- rubidium strontium phosphate in #11: r2SCAN shifted to the HSE06 gap refractive index at 589 nm for light polarized along b 1.58, refractive index n for 589 nm light polarised at 28° to the c axis 1.58, principal refractive index at 589 nm (12° from a) 1.60
- YCuZn in C2/m: DFT-r2SCAN absorption cross section per unit volume of a small sphere in water from 400 to 700 nm 26 μm²/μm³, absorption cross section per unit volume of a small sphere in water from 700 to 1350 nm 4.4 μm²/μm³
- NaRbSeO3 in #164: DFT-HSE06 computed bandgap 5.58 eV
- C8H8CdN4S2 in #15: r2SCAN+rVV10 bandgap pressure coefficient α_P 10.2 meV/GPa, computed dE_g/d ln V -0.17 eV, computed rate of change of the minimum vertical gap with the natural logarithm of volume -0.19 eV, modulus of hydrostatic compression 16.4 GPa
- nickel ditelluride in #186: r2SCAN+rVV10 elastic tensor component C11 110 GPa, elastic tensor component C12 50.2 GPa, elastic tensor component C13 26.0 GPa, elastic tensor component C33 53.9 GPa, elastic tensor component C44 5.2 GPa
- TaYON2 in #1: DFT-r2SCAN effective hole mass along a direction tilted 3° from the normal to the b–c plane 2.2 m_e, hole effective mass along a direction 7° from [01−1] 5.6 m_e, hole effective mass along a direction 8° from [011] 17 m_e
- In5NiLa in #123: DFT-r2SCAN interband ε_2 at 0.5 eV 55, interband ε_2 at 0.75 eV 42, interband ε_2 at 1 eV 35, interband ε_2 at 1.25 eV 30, interband ε_2 at 1.5 eV 33, interband ε_2 at 2 eV 27
- PdRuSrGe2 in #119, 99Ru Mössbauer effect: DFT-r2SCAN isomeric shift of ruthenium referred to Ru metal -0.53 mm/s, Ru quadrupole coupling constant -0.24 mm/s, electric field gradient V_zz at Ru -3.12 ×10²¹ V/m², EFG asymmetry parameter η at the Ru site 0.00
- Hf6NbAl5 in Cmmm: DFT-r2SCAN bandwidth of hyperbolic dispersion 0.00 eV, absorptive part ε_2 of the interband dielectric function averaged from 800 to 2500 nm 44
- C2H10CeCl3O3 in #2: r2SCAN+rVV10 VB1–VB2 splitting in the spin channel of the VBM 0.01 eV, energy distance to the opposite-spin VBM 2.68 eV
- Pt4Pd5Co2 in #10: DFT-r2SCAN ρλ along the worst axis 17.2 ×10⁻¹⁶ Ω m², degree of transport spin polarisation 28 %
- Y4MgPdZn2 in R-3m: DFT-r2SCAN abs(C_Q) for Pd 68.8 MHz, highest nuclear quadrupole resonance frequency of palladium 20.7 MHz, electric field gradient V_zz at Zn 1.27 ×10²¹ V/m², EFG asymmetry parameter η at the Zn site 0.00, abs(C_Q) for Zn 3.75 MHz, highest nuclear quadrupole resonance frequency of zinc 1.13 MHz
- ScBa3Sb3 in #14: r2SCAN+rVV10 K_0 31 GPa
- Hg2KCl5 in #63: r2SCAN+rVV10 computed bandgap 1.92 eV
- C10H6Br4Cl2CoN2 in P-4b2: r2SCAN+rVV10 mean net atomic charge of Co from Bader analysis 1.27 e, mean net atomic charge of C from Bader analysis 0.20 e, mean net atomic charge of N from Bader analysis -1.31 e, mean net atomic charge of H from Bader analysis 0.14 e, mean net atomic charge of Br from Bader analysis -0.04 e, mean net atomic charge of Cl from Bader analysis -0.68 e
- RbPm2F7 in Cmmm: DFT-HSE06 (remark: 4f levels left out) computed minimum vertical gap between the valence and conduction bands 8.36 eV
- La5Ir3Ga2 in I213: DFT-r2SCAN optical reflectivity R at 450 nm 50 %, optical reflectivity R at 550 nm 46 %, optical reflectivity R at 633 nm 46 %, optical reflectivity R at 650 nm 47 %
- TaIrCuO6 in #7: r2SCAN+U site-averaged Cu spin moment (incl. induced contributions) 1 Bohr magnetons, site-averaged Ir spin moment (incl. induced contributions) 2 Bohr magnetons
- Mn2SrSb2 in #164: r2SCAN+rVV10 electron effective mass m* 0.78 m_e
- CsRb2As in P63/mmc: DFT-HSE06 computed minimum vertical gap between the valence and conduction bands 0.51 eV, computed energy gap including spin-orbit interaction 0.31 eV, computed direct gap E_g,dir with spin-orbit coupling included 0.50 eV
- Pd2Y2Ca in #127: DFT-r2SCAN perceptual lightness L* 77, CIELAB a* (+ red, − green) 1, b* coordinate in CIELAB colour space 8, chroma C* 8
- AlZn2Sc3 in #123: DFT-r2SCAN K_0 82 GPa
- TiZr4Sc in #15: DFT-r2SCAN abs(C_Q) for Ti 26.2 MHz, highest nuclear quadrupole resonance frequency of titanium 5.58 MHz
- AlCuCoTa in #216: DFT-r2SCAN perceptual lightness L* 78, CIELAB a* (+ red, − green) -1, b* coordinate in CIELAB colour space 8, chroma C* 8